Relaxed structures from a DFT study of these cases:
- the reaction YCl3* + CH3CN(g) → YCl3(CH3CN)* at a top Y atom (originally bonded to 5 O) on bare bixbyite Y2O3(111)
- the reaction YCl3(CH3CN)* + 3 H* (on O) → Y vacancy holding 3 H + YCl3(CH3CN)(g) at a top Y atom (originally bonded to 5 O) on bare bixbyite Y2O3(111)
- the reaction Y* + 3 HCl(g) + CH3CN(g) → Y vacancy holding 3 H + YCl3(CH3CN)(g) at a top Y atom (originally bonded to 5 O) on bare bixbyite Y2O3(111)
- the etch reaction 1/2 Y2O3(s) + 3 HCl(g) + CH3CN(g) → YCl3(CH3CN)(g) + 1.5 H2O(g) of bulk Y2O3 (Ia-3)
- a top Y atom (originally bonded to 5 O) carrying 3 Cl (the surface has 3 H on its O atoms) on bare bixbyite Y2O3(111)
- a top Y atom (originally bonded to 5 O) carrying 3 Cl and 1 CH3CN (the surface has 3 H on its O atoms) on bare bixbyite Y2O3(111)

They can include metastable forms and reference structures, such as a clean host or a free molecule. Learned potentials proposed many of the starting structures, and made any amorphous part.

A slab (2 C, 3 Cl, 6 H, 1 N, 72 O and 48 Y atoms), relaxed in r2SCAN+rVV10 with the first 40 atoms held:
132
Lattice="14.9658 0 0 -7.4829 12.9608 0 0 0 27.5" pbc="T T F"
O -0.028 6.558 6
O -1.793 9.699 6
O 1.81 9.658 6
O 3.585 6.307 6.317
O -3.818 6.697 6.316
O 0.222 12.912 6.317
O 9.199 3.11 6.449
O 7.665 6.412 6.45
O 10.955 0.029 6.457
O 5.573 3.434 6.451
O 2.027 3.454 6.459
O 9.457 9.473 6.458
Y -0.003 8.639 6.75
Y 7.278 2.026 6.811
Y 9.565 5.29 6.811
Y 5.596 5.64 6.811
Y -1.866 5.791 6.893
Y 3.394 8.45 6.894
Y -1.538 11.675 6.894
Y 11.103 2.109 7.04
Y 3.754 2.286 7.041
Y 1.62 5.534 7.039
Y 7.582 8.562 7.041
Y -3.504 8.785 7.039
Y 1.873 11.597 7.039
Y 0.318 2.337 7.259
Y -5.621 11.512 7.259
Y 5.294 12.068 7.259
O 1.976 0.774 7.368
O 13.301 1.325 7.368
O 7.161 10.857 7.368
O 5.379 0.816 7.641
O 11.563 4.25 7.64
O 5.496 7.889 7.642
O -0.355 4.382 7.806
O 3.86 10.463 7.805
O -3.515 11.071 7.805
O -1.696 7.598 8.076
O 1.743 7.694 8.076
O -0.058 10.624 8.076
O 5.639 5.283 8.945
O 7.614 2.3 9.012
O 9.22 5.34 9.004
O 3.632 2.457 9.209
O 7.811 8.556 9.214
O 10.941 1.991 9.262
O 2.006 5.105 9.327
O 0.26 2.07 9.434
O -4.05 8.635 9.36
O -5.813 11.674 9.44
O 2.029 12.139 9.374
O 5.508 12.15 9.446
Y 5.587 1.301 9.83
Y 11.152 4.276 9.753
Y 5.782 7.473 9.827
Y 2.124 0.889 9.882
Y 13.113 1.386 9.857
Y 7.344 4.379 9.901
Y 7.197 10.645 9.856
Y 0.035 4.283 10.017
Y -3.748 10.78 10.014
Y 3.73 10.784 10.024
Y 3.92 4.462 10.195
Y 1.832 7.232 10.212
Y 9.388 7.276 10.238
Y -2.059 7.741 10.216
Y 0.25 10.877 10.24
Y 9.104 1.089 10.26
O -0.247 6.421 10.607
O 1.975 9.462 10.58
O -1.735 9.931 10.628
O 4.028 0 10.707
O 12.946 3.49 10.679
O 5.443 9.464 10.683
O 7.16 0.026 10.851
O -3.578 6.218 10.852
O 3.933 6.684 10.856
O 5.791 3.221 11.019
O 7.315 6.348 11.022
Cl 9.311 3.832 11.733
O 13.21 0.936 11.997
O 1.647 1.099 12.037
O 7.598 10.871 11.989
O 0.263 4.06 12.216
O -4.053 10.525 12.164
O 3.638 11.096 12.232
O 3.411 4.25 12.272
O 9.508 0.84 12.391
O 9.465 7.619 12.396
O 1.634 7.388 12.518
O -1.76 7.783 12.563
O 0.23 10.633 12.634
Y 2.163 9.526 12.795
Y -1.751 3.103 12.938
Y -0.165 6.149 12.854
Y -2.012 9.993 12.885
Y 5.603 9.912 12.991
Y -4.004 12.826 13.006
Y 3.634 6.393 13.117
Y -3.558 6.687 13.115
Y -0.086 12.852 13.096
Y 5.416 3.283 13.196
Y 7.511 6.639 13.202
Y 7.518 12.803 13.152
Y 11.566 0.054 13.255
Y 1.929 3.002 13.272
Y 9.17 9.79 13.305
O -2.065 5.173 13.568
O 5.675 5.461 13.597
O 3.989 8.511 13.557
O -2.029 12.073 13.584
O 7.215 2.059 13.69
O 3.802 1.943 13.784
O 7.242 8.635 13.756
O 11.48 2.178 13.962
Y 9.352 2.41 14.048
O 5.744 11.85 14.024
O -5.691 11.866 14.055
O -0.055 2.032 14.26
O -3.743 8.771 14.341
O 1.811 5.207 14.362
Cl 9.394 5.269 14.745
Cl 1.886 12.573 15.143
H -0.288 1.954 15.189
H 1.726 5.317 15.313
H -3.647 8.802 15.297
N 8.933 2.525 16.502
C 8.595 2.436 17.595
H 7.139 1.942 18.989
C 8.166 2.305 18.964
H 8.808 1.594 19.483
H 8.217 3.271 19.466

A slab (2 C, 3 Cl, 6 H, 1 N, 72 O and 48 Y atoms), relaxed in r2SCAN+rVV10 with the first 40 atoms held:
132
Lattice="14.9658 0 0 -7.4829 12.9608 0 0 0 27.5" pbc="T T F"
O -0.028 6.558 6
O -1.793 9.699 6
O 1.81 9.658 6
O 3.585 6.307 6.317
O -3.818 6.697 6.316
O 0.222 12.912 6.317
O 9.199 3.11 6.449
O 7.665 6.412 6.45
O 10.955 0.029 6.457
O 5.573 3.434 6.451
O 2.027 3.454 6.459
O 9.457 9.473 6.458
Y -0.003 8.639 6.75
Y 7.278 2.026 6.811
Y 9.565 5.29 6.811
Y 5.596 5.64 6.811
Y -1.866 5.791 6.893
Y 3.394 8.45 6.894
Y -1.538 11.675 6.894
Y 11.103 2.109 7.04
Y 3.754 2.286 7.041
Y 1.62 5.534 7.039
Y 7.582 8.562 7.041
Y -3.504 8.785 7.039
Y 1.873 11.597 7.039
Y 0.318 2.337 7.259
Y -5.621 11.512 7.259
Y 5.294 12.068 7.259
O 1.976 0.774 7.368
O 13.301 1.325 7.368
O 7.161 10.857 7.368
O 5.379 0.816 7.641
O 11.563 4.25 7.64
O 5.496 7.889 7.642
O -0.355 4.382 7.806
O 3.86 10.463 7.805
O -3.515 11.071 7.805
O -1.696 7.598 8.076
O 1.743 7.694 8.076
O -0.058 10.624 8.076
O 5.635 5.28 8.945
O 7.613 2.3 9.01
O 9.223 5.333 9.008
O 3.637 2.458 9.205
O 7.807 8.56 9.221
O 10.941 1.985 9.264
O 2.006 5.111 9.325
O 0.262 2.063 9.435
O -4.053 8.632 9.358
O -5.813 11.664 9.441
O 2.031 12.143 9.377
O 5.507 12.143 9.442
Y 5.586 1.305 9.829
Y 11.173 4.268 9.767
Y 5.78 7.459 9.818
Y 2.137 0.885 9.863
Y 13.117 1.385 9.868
Y 7.34 4.379 9.903
Y 7.199 10.656 9.866
Y 0.029 4.288 10.021
Y -3.745 10.778 10.009
Y 3.729 10.791 10.014
Y 9.093 1.098 10.243
Y 3.909 4.459 10.211
Y 1.83 7.23 10.21
Y 9.389 7.272 10.24
Y -2.061 7.74 10.217
Y 0.245 10.878 10.242
O -0.25 6.439 10.596
O 1.984 9.476 10.584
O -1.736 9.933 10.632
O 12.959 3.462 10.694
O 5.434 9.451 10.681
O -3.438 12.951 10.692
O 7.163 0.028 10.853
O -3.579 6.215 10.856
O 3.932 6.686 10.856
O 5.791 3.217 11.024
O 7.309 6.346 11.025
Cl 9.305 3.832 11.733
O 13.155 0.848 12.008
O 1.686 1.056 11.997
O 7.518 10.909 12.019
O 0.295 4.122 12.189
O -4.068 10.528 12.158
O 3.411 4.255 12.284
O 3.691 11.099 12.252
O 9.497 0.844 12.386
O 9.454 7.622 12.399
O 1.635 7.406 12.515
O -1.772 7.789 12.561
O 0.238 10.639 12.638
Y 2.162 9.522 12.79
Y -0.165 6.156 12.86
Y 5.594 9.861 12.917
Y -2.027 9.989 12.886
Y -1.668 3.067 13.036
Y -4.001 12.835 12.999
Y 3.618 6.369 13.119
Y -3.553 6.677 13.118
Y -0.101 12.858 13.097
Y 0.093 0.017 13.169
Y 11.456 0.126 13.196
Y 5.378 3.284 13.199
Y 7.504 6.64 13.201
Y 1.843 2.984 13.326
Y 9.146 9.823 13.287
O 4.002 8.511 13.545
O -2.051 5.18 13.587
O 5.671 5.468 13.603
O -2.029 12.068 13.583
O 7.207 2.061 13.697
O 3.784 1.934 13.777
O 7.217 8.646 13.754
O 11.43 2.185 13.949
O -0.032 2.023 14.059
Y 9.316 2.462 14.069
O -5.708 11.882 14.051
O 5.694 11.844 14.246
O -3.754 8.783 14.335
O 1.797 5.239 14.364
Cl 9.372 5.278 14.758
Cl 1.899 12.568 15.144
H 5.781 11.745 15.198
H 1.693 5.321 15.316
H -3.656 8.818 15.29
N 9.185 2.528 16.549
C 9.25 2.39 17.686
C 9.335 2.188 19.11
H 9.59 1.148 19.312
H 10.103 2.835 19.532
H 8.377 2.419 19.576

A molecule (2 C, 3 Cl, 3 H, 1 N and 1 Y atoms), relaxed in r2SCAN+rVV10:
10
pbc="F F F"
Y -1.23 1.803 -1.345
Cl 0.633 2.826 -2.587
Cl -2.743 0.342 -2.623
Cl -2.242 3.153 0.447
N -0.062 0.145 -0.064
C 0.482 -0.674 0.529
C 1.161 -1.702 1.27
H 1.348 -1.358 2.287
H 2.11 -1.935 0.787
H 0.542 -2.599 1.3
